First-principles data

Within r2SCAN meta-GGA, Pt2InS3 (P-3m1) is found to have a colour CIELAB (L*) of 67, a colour CIELAB (a*) of -2, a colour CIELAB (b*) of -4 and a colour CIELAB (C*) of 4.
Within r2SCAN meta-GGA, CaAl2SiO6 (Cc) is found to have a mean Bader basin volume (Ca) of 11.3 Å³, a mean Bader basin volume (Al) of 3.4 Å³, a mean Bader basin volume (Si) of 2.8 Å³ and a mean Bader basin volume (O) of 14.1 Å³.
Within r2SCAN meta-GGA, CaSc5Se6 (C2/m) is found to have a wavelength (dip in reflectance) of 490 nm and a reflectance (dip in reflectance) of 5 %.
Within r2SCAN meta-GGA, V12PtSn3 (Pmmm) is found to have a nearest neighbours (V–V) of 2.32 Å, a nearest neighbours (V–Pt) of 2.68 Å and a nearest neighbours (V–Sn) of 2.74 Å.
LaPd2Si3 (I4/mmm) was studied in r2SCAN meta-GGA, where its permittivity at 633 nm (ε1) equals -0.61 and its permittivity at 633 nm (ε2) equals 14.
Li4Sc3TaS8 (R-3m) was studied in HSE06 hybrid DFT, where its sizes of the largest moments within atomic spheres (Ta) equals 0.85 μB.
Mo2Te3Se (P3m1) was studied in r²SCAN+rVV10, where its nearest neighbours (Mo–Se) equals 2.56 Å and its nearest neighbours (Mo–Te) equals 2.71 Å.
Within r²SCAN+rVV10, Ac2SnI2 (R-3m) is found to have a distance to the next valence band of 0.00 eV.
CaMgTi2O6 (C2/c) was studied in r2SCAN meta-GGA, where its elastic constant (C44) equals 40.9 GPa, its elastic constant (C55) equals 21.3 GPa, its elastic constant (C66) equals 41.3 GPa, its elastic constant (C15) equals 33.1 GPa, its elastic constant (C25) equals 14.4 GPa and its elastic constant (C35) equals 10.7 GPa.
Within r2SCAN meta-GGA, CoNiRhPt (I-4m2) is found to have a colour CIELAB (L*) of 87, a colour CIELAB (a*) of 2, a colour CIELAB (b*) of 2 and a colour CIELAB (C*) of 3.
LaWFe11 (Imm2) was studied in r2SCAN meta-GGA, where its plasma frequency equals 2.25 eV, its rms Fermi velocity equals 2.03 ×10⁵ m/s, its resistivity times mean free path equals 22.1 ×10⁻¹⁶ Ω m², its lowest plasma frequency equals 1.98 eV, its highest plasma frequency equals 2.51 eV and its resistivity times mean free path along best axis equals 18.4 ×10⁻¹⁶ Ω m².
Ni4(PO4)3 (I-42d) was studied in r²SCAN+U, where its formation energy equals -1.9 eV/atom.